Computed values

Ge3As2Se6 (R-3m), (0001) surface; band alignment in G0W0 (on r2SCAN's bands) (remark: the crystal distorts in a learned potential); E_vac − E_VBM at the G0W0 level: 5.20 eV; E_vac − E_CBM (G0W0, most stable face): 4.68 eV